Computed values

Nb<sub>3</sub>Cr(1 1 0) [Fm-3m], 4.5 Å thick film | PBEsol | work function 4.43 eV
niobium disulfide (NbS<sub>2</sub>) [R3m], two-dimensional (2D) nanosheet, 2 layers thick | HSE06+D3(BJ) | work function 5.44 eV
AgZnGa [P3m1], (11-20) surface, 4.4 Å film | HSE06 | work function 4.28 eV
Pd<sub>4</sub>Ag(0 1 0) [Immm], 7.8 Å thick film | HSE06 | work function 4.97 eV
GeSbTe<sub>3</sub>, S<sub>Te</sub> defect (next to 1 Ge and 2 Sb) in a sheet, 4.17% S-doped | HISS (remark: doubtful) | work function 5.33 eV
Rb, (001) film, about 11 Å thick, with Na for the outermost Rb | PBEsol | work function 2.67 eV
Fe<sub>9</sub>Ge(0 1 0) [C2/m], 6.0 Å thick film | r2SCAN | work function 4.72 eV
RhCu4Zn5 [P4/mmm], (110) surface, 6.3 Å film | HSE06 (remark: doubtful: the cells may differ in a second way, such as a distortion that only some of them made, so their differences needn't come from the stated change) | work function 4.63 eV
TiBi [P4/nmm], two-dimensional (2D) nanosheet, 2 layers thick | LDA | work function 4.56 eV
ScZrRh<sub>2</sub>(1 1 0) [Fm-3m], 4.6 Å thick film | HSE06 (remark: doubtful) | work function 3.75 eV
Co5Se8 [F-43m], (001) surface, 9.7 Å film | HSE06 | work function 5.40 eV
TiMoAl<sub>2</sub>(0 1 0) [Imm2], 12.6 Å thick film | r2SCAN | work function 4.32 eV
Sr2Pd2Ga [C2/c], (100) surface, 9.8 Å film | PBEsol | work function 2.74 eV
Cs<sub>2</sub>BiF<sub>6</sub>(1 1 1) [Fm-3m], 10.7 Å thick film | mBEEF | work function 5.87 eV
barium iridate (BaIrO<sub>3</sub>) [P6<sub>3</sub>mc], (10-10) face, 9.9 Å thick film | HSE06 | work function 3.45 eV
Tb2Mo3Si4 [P21/c], (010) surface, 13.7 Å film | PBEsol | work function 3.29 eV
ScGeO(1 0 0) [P4/nmm], 3.7 Å thick film | WC (remark: doubtful) | work function 4.14 eV
Hf<sub>5</sub>Ru<sub>4</sub>Zn(1 0 1) [P4/mmm], 12.6 Å thick film | r²SCAN+SOC | work function 3.79 eV
HfRhGe(10-10) [P-62m], 17.0 Å thick film | PBEsol | work function 4.00 eV
Co3NiO8 [R-3m], sheet, 1 layer | rVV10 | work function 7.86 eV
HfPdAu<sub>2</sub>(0 0 1) [Pmmn], 5.0 Å thick film | r2SCAN (remark: doubtful) | work function 4.62 eV
Ti<sub>3</sub>CoS<sub>6</sub>(11-20) [R-3], 5.7 Å thick film | r2SCAN | work function 5.26 eV
RhPdZnGa(1 1 0) [F-43m], 4.2 Å thick film | vdW-DF3-opt1 | work function 4.88 eV
In<sub>2</sub>Te(0 1 0) [Cmcm], 19.4 Å thick film | MS0 | work function 4.42 eV